Computed values

- trigonal Sn2InTe3 (P-3m1): r2SCAN width of the photon-energy interval showing hyperbolic behaviour 0.00 eV, chroma in the L*a*b* color space 8, color coordinate L* 87, CIELAB a* -4, CIE 1976 colour parameter b* 8, minimum ħω_p over polarizations 3.72 eV
- trigonal Mo2C (P-31m): r²SCAN+rVV10 width of the photon-energy interval showing hyperbolic behaviour 0.00 eV, chroma in the L*a*b* color space 1, color coordinate L* 79, CIELAB a* 0.00, CIE 1976 colour parameter b* 1, minimum ħω_p over polarizations 4.66 eV